PBE+D3(BJ) gives a sheet of ZrTiSe4 (P2/m) (1 layer) (remark: doubtful) an average DOS within approximately ±0.2 eV of the Fermi level of 0.168 states/eV per atom.
PBE predicts that the (010) face of Ti₇Hf₂ (Amm2, no. 38) (film thickness 13.6 Å) has an average DOS within approximately ±0.2 eV of the Fermi level of 1.342 states/eV per atom.
PBEsol predicts that the (112̄0) face of manganese bismuth (MnBi) (P6₃/mmc, no. 194) (film thickness 6.2 Å) has an average DOS within approximately ±0.2 eV of the Fermi level of 0.506 states/eV per atom, a spin polarization near the Fermi level of -2.80 % and a maximum site-projected spin moment of 3.787 Bohr magnetons.
LDA gives a 2D form of SnTiSSe₃ (Pm, no. 6) (3-layer) an average DOS within approximately ±0.2 eV of the Fermi level of 0.236 states/eV per atom.
LDA gives the (010) face of NiCoB₂ (Amm2, no. 38) (film thickness 8.8 Å) an average DOS within approximately ±0.2 eV of the Fermi level of 0.538 states/eV per atom.
LDA gives a 2D form of HfSeTe (P3m1, no. 156) (1-layer) an average DOS within approximately ±0.2 eV of the Fermi level of 0.240 states/eV per atom.
LDA gives a 2D form of SnTaS₄ (P2/m, no. 10) (2-layer) an average DOS within approximately ±0.2 eV of the Fermi level of 0.411 states/eV per atom.
r²SCAN gives the (110) face of CuPd₂Li (Fm3̄m, no. 225) (film thickness 4.2 Å) (remark: doubtful) an average DOS within approximately ±0.2 eV of the Fermi level of 0.525 states/eV per atom.
PBEsol predicts that the (010) face of TaAsP (C2/m, no. 12) (film thickness 6.7 Å) has an average DOS within approximately ±0.2 eV of the Fermi level of 0.379 states/eV per atom.
RPBE predicts that the (010) face of MoWGeSi₃ (Amm2, no. 38) (film thickness 9.1 Å) has an average DOS within approximately ±0.2 eV of the Fermi level of 0.456 states/eV per atom.
PBE gives R8 Ge (R-3) an average DOS within approximately ±0.2 eV of the Fermi level of 0.116 states/eV per atom.
rev-vdW-DF2 predicts that a 2D form of orthorhombic arsenic (3-layer) has an average DOS within approximately ±0.2 eV of the Fermi level of 0.044 states/eV per atom.
WC gives the (112̄0) face of Nb₃TiC₂N₂ (P6̄m2, no. 187) (film thickness 7.6 Å) an average DOS within approximately ±0.2 eV of the Fermi level of 0.733 states/eV per atom.
PBEsol predicts that Ga₃AsSb₂ (P3m1, no. 156) (remark: doubtful) has an average DOS within approximately ±0.2 eV of the Fermi level of 0.034 states/eV per atom.
PBE gives the (110) face of Ga₂PdLi (Fm3̄m, no. 225) (film thickness 4.4 Å) an average DOS within approximately ±0.2 eV of the Fermi level of 0.348 states/eV per atom.
PBE gives the (0001) face of α-zirconium (P6₃/mmc, no. 194) (film thickness 7.7 Å) an average DOS within approximately ±0.2 eV of the Fermi level of 1.770 states/eV per atom.
PBEsol gives the (110) face of AlYSi (Cmcm, no. 63) (film thickness 14.8 Å) an average DOS within approximately ±0.2 eV of the Fermi level of 0.456 states/eV per atom.
PBE predicts that Co₃IrRu (I4mm, no. 107) has an average DOS within approximately ±0.2 eV of the Fermi level of 1.241 states/eV per atom, a spin polarization near the Fermi level of -25.48 % and a maximum site-projected spin moment of 1.697 Bohr magnetons.
MS2 predicts that the (110) face of FeSi-type AlPt (film thickness 10.4 Å) has an average DOS within approximately ±0.2 eV of the Fermi level of 0.362 states/eV per atom.
r²SCAN gives the (001) face of aluminum (Al) (film thickness 6.1 Å) (remark: doubtful) an average DOS within approximately ±0.2 eV of the Fermi level of 0.308 states/eV per atom.
PBEsol gives the (100) face of Ta₂CN (Imm2, no. 44) (film thickness 6.0 Å) an average DOS within approximately ±0.2 eV of the Fermi level of 0.639 states/eV per atom.
r²SCAN predicts that the (110) face of PtSn4-type Sn₄Ir (film thickness 8.5 Å) (remark: doubtful) has an average DOS within approximately ±0.2 eV of the Fermi level of 0.435 states/eV per atom.
PW91 gives η-Sn₄Au (Ccce, no. 68) an average DOS within approximately ±0.2 eV of the Fermi level of 0.451 states/eV per atom.
LDA predicts that the (100) face of CuAgHf₄ (C2/m, no. 12) (film thickness 5.7 Å) has an average DOS within approximately ±0.2 eV of the Fermi level of 2.302 states/eV per atom.